Calculated properties

Task: estimate the optB88-vdW result for NbMo3S6Se2 (Pm).
Answer: near-Fermi-level density of states (DOS, window half-width ≈ 0.4 eV) 0.331 states/eV per atom

Task: estimate the DFT-PBEsol result for a neutral Hf vacancy in HfZrAl4 (F-43m) (24-atom cell).
Answer: near-Fermi-level density of states (DOS, window half-width ≈ 0.4 eV) 0.423 states/eV per atom

Task: estimate the r2SCAN-L result for a neutral Pt monovacancy (next to 7 Ag and 5 Pt) in Pt₇Ag₅ (P2/m) (24-atom cell).
Answer: near-Fermi-level density of states (DOS, window half-width ≈ 0.4 eV) 0.811 states/eV per atom

Q: What does OFR2 give for As substituting for Al in γ-TiAl (P4/mmm) (12.5% As)?
A: The near-Fermi-level density of states (DOS, window half-width ≈ 0.4 eV) is 0.747 states/eV per atom.